Calculated properties

When B3 beryllium sulfide (+1.5% biaxial strain in the (111) plane, other dimensions held) is calculated with optPBE-vdW, the directional harmonic mean hole mass ⟨1/m<sub>h</sub>*⟩⁻¹ is 0.514 m0, the strain energy E<sub>s</sub> is 4.615 meV atom⁻¹ and the ⟨σ<sub>∥</sub>⟩ (tension positive) is 3.344 GPa.
When chrysene (C<sub>18</sub>H<sub>12</sub>) (at 1 GPa) is calculated with SCAN+rVV10, the directional harmonic mean hole mass ⟨1/m<sub>h</sub>*⟩⁻¹ is 1.746 m0.
When C2H10N2O5 in P21212 (at 4 GPa) is calculated with TASK (remark: doubtful), the directional harmonic mean hole mass ⟨1/m<sub>h</sub>*⟩⁻¹ is 3.427 m0.
We ran GGA-PBEsol on Mg<sub>2</sub>Zn<sub>3</sub>Se<sub>3</sub>Te<sub>2</sub> in Cm (remark: doubtful) and found that its directional harmonic mean hole mass ⟨1/m<sub>h</sub>*⟩⁻¹ is 0.298 m0.
We ran r²SCAN on Li<sub>2</sub>TlGaSe<sub>4</sub> in I-42m (+3% shear strain between [001] and [110]) and found that its directional harmonic mean hole mass ⟨1/m<sub>h</sub>*⟩⁻¹ is 0.403 m0, its strain energy E<sub>s</sub> is 1.174 meV atom⁻¹ and its stress in shear is 0.584 GPa.
We ran r²SCAN on BaAgPS<sub>4</sub> in I-4 (remark: doubtful: it relaxed to a cell whose proportions differ from the given one's by over 8%) and found that its directional harmonic mean hole mass ⟨1/m<sub>h</sub>*⟩⁻¹ is 1.998 m0 and its optical transition energy (median) is 6.343 eV.
We ran r²SCAN on Ca<sub>2</sub>AuO<sub>2</sub>Cl in R-3m (-1% biaxial strain in the (0001) plane) (remark: doubtful) and found that its directional harmonic mean hole mass ⟨1/m<sub>h</sub>*⟩⁻¹ is 7.722 m0.
We ran TASK on SrMgSCl<sub>2</sub> in P2/m (remark: doubtful) and found that its directional harmonic mean hole mass ⟨1/m<sub>h</sub>*⟩⁻¹ is 1.199 m0.
When WMoAs2Br2 in P3m1 is calculated with r2SCAN+rVV10, the directional harmonic mean hole mass ⟨1/m<sub>h</sub>*⟩⁻¹ is 3.510 m0.
We ran N12 on C<sub>4</sub>H<sub>12</sub>P<sub>10</sub>S<sub>8</sub> in P-1 (at 2 GPa) and found that its directional harmonic mean hole mass ⟨1/m<sub>h</sub>*⟩⁻¹ is 0.748 m0.
When CdSnO<sub>3</sub> (cadmium metastannate) in R-3 (at 10 GPa) is calculated with GGA-PBEsol (remark: doubtful), the directional harmonic mean hole mass ⟨1/m<sub>h</sub>*⟩⁻¹ is 2.411 m0.
We ran SCC-DFTB+LJ (tight binding) on C<sub>10</sub>H<sub>18</sub> in P2<sub>1</sub>/c (at 0.5 GPa) (remark: doubtful) and found that its directional harmonic mean hole mass ⟨1/m<sub>h</sub>*⟩⁻¹ is 5.351 m0.